[PBE] monoclinic Hf2CuAl3 (Cm), neutral Hf monovacancy (V_Hf) (site 2 of 2), 36-atom cell, from the pure elements (remark: doubtful: it includes the strain energy of another functional's geometry): E_f = 2.7 eV
[BLYP+D3] Ga8Te2Se5S (Pm), neutral Se vacancy (site 2 of 5), 32-atom cell, from the pure elements (remark: doubtful: it includes the strain energy of another functional's geometry): E_f = 3.0 eV
[r2SCAN] orthorhombic Sr3Ir2O7 (Ccce), neutral Sr monovacancy (V_Sr) (8-fold site), 48-atom cell, from the pure elements: E_f = 6.7 eV
[PBEsol] monoclinic GeSi2 (Cm), neutral Si monovacancy (V_Si) (site 3 of 8), 36-atom cell, Ge-rich (remark: doubtful): E_f = 3.0 eV
[LAK] hexagonal BaAgAs (P6_3/mmc), neutral Ag monovacancy (V_Ag), 24-atom cell, from the pure elements (remark: doubtful: it includes the strain energy of another functional's geometry): E_f = 0.4 eV
[PET-MAD-S 1.6 (machine-learned potential)] cubic Laves phase MgCu2, neutral Mg monovacancy (V_Mg), 24-atom cell, Cu-rich: E_f = 1.4 eV
[LDA] InGaSe2 (P3m1), neutral Se vacancy (site 1 of 6), 36-atom cell, from the pure elements (remark: doubtful: it includes the strain energy of another functional's geometry): E_f = 3.3 eV
[PBEsol] rhombohedral In7PAs6 (R3), neutral As monovacancy (V_As) (site 2 of 2), 28-atom cell, from the pure elements: E_f = 2.5 eV
[PBEsol] tetragonal ThAgPO (P4/nmm), neutral Th monovacancy (V_Th), 32-atom cell, from the pure elements: E_f = 7.6 eV
[r2SCAN] In3AlGa2P3As3 (P31m), neutral P-on-As antisite (next to 1 Al and 3 In), 36-atom cell, from the pure elements (remark: doubtful: it includes the strain energy of another functional's geometry): E_f = -0.1 eV
[PBE+D3] trigonal PbSi5C6 (P3m1), neutral C monovacancy (V_C) (site 4 of 6), 36-atom cell, from the pure elements (remark: doubtful: it includes the strain energy of another functional's geometry): E_f = 4.1 eV
[SevenNet-0 (machine-learned potential)] orthorhombic GeSi5 (Imm2), neutral Si on the Ge site (Si_Ge), 30-atom cell, Si-rich: E_f = 0.0 eV
[PBEsol] tetragonal BaTi2As2O (P4/mmm), neutral Ti self-interstitial (Ti_i), 24-atom cell, from the pure elements: E_f = 1.6 eV
[rVV10] monoclinic SnGe3Se3Te (Pm), neutral Te monovacancy (V_Te), 32-atom cell, from the pure elements: E_f = 1.8 eV
[PBEsol] tetragonal Ga2S2Te (I4_1md), neutral S monovacancy (V_S), 30-atom cell, from the pure elements: E_f = 2.1 eV
[r2SCAN] orthorhombic Al2AsPO8 (P222), neutral O monovacancy (V_O) (next to 1 Al and 1 As), 24-atom cell, from the pure elements (remark: doubtful: it includes the strain energy of another functional's geometry): E_f = 0.3 eV
[MACE-MPA-0 (machine-learned potential)] orthorhombic BN (Fmm2), neutral B monovacancy (V_B), 24-atom cell, B-rich (remark: doubtful: it includes the strain energy of another functional's geometry): E_f = 7.1 eV
[PBEsol] monoclinic Hf2NbTi3C6 (C2/m), neutral Ti monovacancy (V_Ti) (site 2 of 2), 24-atom cell, from the pure elements (remark: doubtful: it includes the strain energy of another functional's geometry): E_f = 8.9 eV
[r2SCAN] orthorhombic ordered Ga0.4Al0.6Sb (Imm2), neutral Sb monovacancy (V_Sb) (next to 1 Al and 3 Ga), 30-atom cell, from the pure elements: E_f = 3.5 eV
[r²SCAN+rVV10] monoclinic MnMoO4 (P2/c), neutral Li interstitial (Li_i), 24-atom cell, from the pure elements (remark: not the ground state; doubtful: it includes the strain energy of another functional's geometry): E_f = -1.7 eV
[rev-vdW-DF2] WMo3Se8 (Pmm2), neutral Mo-on-Se antisite (site 1 of 4), 24-atom cell, from the pure elements: E_f = 4.9 eV
[MACE-MPA-0+D3(BJ) (machine-learned potential)] MgZn3Te4 (I-42m), neutral Zn vacancy (site 2 of 2), 32-atom cell, from the pure elements: E_f = 1.8 eV
[PBEsol] InGa3N4 (P63mc), neutral N interstitial, 48-atom cell, from the pure elements: E_f = 3.6 eV
[rev-vdW-DF2] 2H-MoTe2 (P6_3/mmc), neutral Mo monovacancy (V_Mo), under +1% of biaxial strain in the (0001) plane, 24-atom cell, Mo-rich (remark: doubtful): E_f = 3.0 eV